surface-hydroxylated m-HfO₂(001) (7.6 OH_br/nm²), surface Hf atom (bonded to 6 O, and to Cl of the adsorbate; 1.1 Å below the adsorbate-free surface's top heavy atom) beside the adsorbed product of the step O-H* + AlCl3 → O-AlCl2* + HCl, coverage 0.95 per nm² / HSE06 ΔSCF on r²SCAN+rVV10 geometries (remark: its lab check passed, but had no case like this; its calibration, in a metal, may not carry over; the product may have lower forms; less sure for a transition metal in a compound) / Hf 4f7/2 core-level binding energy (CLBE, from the surface's pre-adsorption vacuum level, aligned to one measured peak) 21.40 eV